bare MgO(100) surface, Cl atom (in Cl3Ti; bonded to Ti; Cl-Ti 2.21 Å) of the adsorbed product of the step TiCl4 → TiCl3* + Cl*, surface concentration Γ = 0.71 nm⁻²; r2SCAN on r2SCAN+rVV10 geometries (remark: the product may have lower forms); Bader charge on Cl in the ground state: -0.56 e; atoms-in-molecules (AIM) charge on Cl with the core vacancy present and its charge counted: 0.07 e; Bader electrons gained by the adsorbate upon core-hole creation (overestimates the charge transfer): 0.24